Crystal  Space group  Case  measured  Method  Remark  Result
Zr₂IrSn  P2₁/c  -  -  r2SCAN  -  atomic volume 21.1 Å^3/atom
Cr2CuAs2  P21/m  -  -  r2SCAN+rVV10  -  E_form -0.29 eV/atom
VRu₃Si₂  P4/nmm  -  -  r2SCAN  -  net magnetization 0.00 μ_B/atom
CuBi  P3̄  -  -  optB86b-vdW  -  atomic volume 23.4 Å^3/atom
CaMgFeTe3  P21/m  -  -  r2SCAN  -  ρ 4.52 g/cm³; decomposition energy (negative if stable) 93 meV per atom; cohesive energy 3.49 eV/atom; DOS at the Fermi level 0.16 per eV per atom
Li₉Fe₆Cr(PO₄)₈  Pm  -  -  r2SCAN+U  -  G-modulus 53 GPa; Young modulus 134 GPa
Zr5Al3C2  Cmcm  -  -  r2SCAN  -  decomposition energy (negative if stable) 34 meV per atom; cohesive energy 6.15 eV/atom; DOS at the Fermi level 0.31 per eV per atom
Bi₂IrVTe₆  R3̄m  -  -  r2SCAN+rVV10  -  largest atom-resolved magnetic moment 2.60 Bohr magnetons; saturation magnetic polarisation Js 0.12 T; abs(P(EF)) 40 %; energy change from FM to the most stable non-FM ordering 6 meV per magnetic atom
scandium aluminate perovskite  -  -  density = 4.28 g/cm³ (perovskite)  r2SCAN  -  ρ 4.16 g/cm³; decomposition energy (negative if stable) 150 meV per atom; cohesive energy 6.66 eV/atom
ZrTi₂C  P3̄m1  -  -  r2SCAN  -  atomic volume 15.6 Å^3/atom
Cu₃NiO₄  P1̄  -  -  r2SCAN+U  -  E_form -0.87 eV/atom
Ba₂Sr₂MnFeTaWO₁₂ (211) surface  P4̄  -  -  r2SCAN  -  surface energy γ 1.08 J/m2
L12 Co₃Pt (110) surface  -  -  -  r2SCAN  -  surface energy γ 2.39 J/m2
Cs5KCd2O4(NO3)2  P-1  -  -  HSE06  -  calculated min. direct gap 2.40 eV; calculated fundamental gap including spin–orbit effects 2.40 eV
KCoSe2  C2/c  -  -  r2SCAN+rVV10  -  ρ 4.00 g/cm³; decomposition energy (negative if stable) 88 meV per atom; cohesive energy 3.50 eV/atom
ThMn₃Ga₂  P6/mmm  -  -  r2SCAN  -  E_form -0.31 eV/atom
MnCr₂VTe₆ (101̄1) surface  R3̄  -  -  r2SCAN  -  surface energy γ 0.54 J/m2
SnMoO₅  Pbcn  -  -  r2SCAN+rVV10  -  ρ 5.77 g/cm³; decomposition energy (negative if stable) 54 meV per atom; cohesive energy 5.37 eV/atom
Ga₂HfTaN₅  Pmc2₁  -  -  r2SCAN  -  net magnetization 0.00 μ_B/atom
GeMoO₄  P2₁3  -  -  r2SCAN  -  E_form -1.79 eV/atom
RhSiSe₃Cl  P2₁/m  -  -  r2SCAN+rVV10  -  calculated min. direct gap 1.31 eV
LiRuO₃  R3c  -  -  HSE06  -  largest atom-resolved magnetic moment 1.44 Bohr magnetons; saturation magnetic polarisation Js 0.00 T; energy change from FM to the most stable non-FM ordering -141 meV per magnetic atom
BaSr3Pt3Au2  Cmcm  -  -  r2SCAN  -  ρ 9.32 g/cm³; cohesive energy 4.30 eV/atom; DOS at the Fermi level 0.307 per eV per atom
GeSiH₂ (221) surface  P2₁3  -  -  r2SCAN  may be polar  surface energy γ 0.73 J/m2
IrAl₂  Fm3̄m  -  -  r2SCAN  -  G-modulus 45 GPa; Young modulus 124 GPa
hexagonal palladium silicide  -  -  -  PBEsol+DMFT at 600 K with a fixed double counting  -  magnetic-ion contribution to the states at the poorer edge of the DMFT gap (0 if there is no gap or a wide band sets it) 0.00 %
V₃PdSb₄  Cmcm  j: 0.5, double counting: fixed, bands: r2scan, kelvin: 600  -  r2SCAN+DMFT at 600 K with J = 0.5 eV and a fixed double counting, paramagnetic  -  charge gap of the paramagnetic DMFT solution 0.0 eV; largest long-lived local moment along one axis in paramagnetic DMFT 0.94 Bohr magnetons; largest equal-time local moment ⟨m_z²⟩^(1/2) from dynamical mean-field theory (DMFT) 2.03 Bohr magnetons
Zn3MoO6  C2  -  -  r2SCAN  -  atomic volume 11.5 Å^3/atom
NaCuO₂ (sodium cuprate(III))  Cmcm  -  -  r2SCAN+U  -  net magnetization 0.00 μ_B/atom
Mn₃InGaAs₄  Cmmm  -  -  r2SCAN+rVV10  -  E_form -0.13 eV/atom
Lu4Cu4Mn3FeSc4O20  Pm  -  -  r2SCAN+U  -  net magnetization 0.00 μ_B/atom
NaNbO₃ (sodium niobate)  I4̄2d  -  NaNbO3 (orthorhombic perovskite, Pbcm): band gap = 3.45 eV  r2SCAN  -  calculated band gap 3.19 eV